Within harmonic transition-state theory on optB88-vdW//rev-vdW-DF2, the O-transfer step from adsorbed MoO₂I to the Mo(110) surface, MoO₂I* → MoOI* + O* (remark: the same calculation in rev-vdW-DF2 missed its lab check on barriers; a bond is so stretched that an adsorbate may be little more than its pieces; the saddle has no imaginary mode on a rigid slab; an earlier saddle may be higher) is found to have a log10 of the forward rate coefficient in s⁻¹ at 200 °C of 9.9, a log10 of the forward rate coefficient in s⁻¹ at 300 °C of 10.4 and a log10 of the forward rate coefficient in s⁻¹ at 400 °C of 10.7.
conversion of surface-bound cyclo[C(CHC)CH(O)CHCHCHCH] to cyclo[C(CHC)CH(O)CCHCHCH] by O adatoms, with OH* as co-product, on Ru(101̄5) was studied in harmonic transition-state theory on RPBE//rev-vdW-DF2, where its log₁₀(k_1/s⁻¹), forward step, per site with θ = 1 for each adsorbed reactant, T = 200 °C equals -9.8, its log₁₀(k_1/s⁻¹), forward step, per site with θ = 1 for each adsorbed reactant, T = 300 °C equals -5.9, its log₁₀(k_1/s⁻¹), forward step, per site with θ = 1 for each adsorbed reactant, T = 400 °C equals -3.1 and its base-10 logarithm of the per-site reverse rate constant in s⁻¹ at 300 °C and unit coverages equals 3.9.